DFT results

Crystal, Space group, System, Functional, Result
fresnoite-type VBa2Si2O8, -, "neutral oxygen vacancy (Vac_O), 2a site (0, 0, 0.77), O-rich conditions", r2SCAN+U, change of net moment 2 μB
MnPS3, C2/m, "neutral sulfur vacancy (V_S), 8j site at (0.24, 0.34, 0.25), S-rich conditions", r2SCAN+rVV10, unrelaxed formation energy 1.99 eV; change of net moment 0.0 μB
KZnAs, P63/mmc, "(11-20) surface, ending in KZnAs over KZnAs", r2SCAN+rVV10, tensile surface stress averaged over directions 0.0 N/m
Ti2PbO6, C2/m, antimony substitutional on lead (Sb_Pb), HSE, transition level above valence band (+1/-1) 1.86 eV; transition level below conduction band (+1/-1) 0.37 eV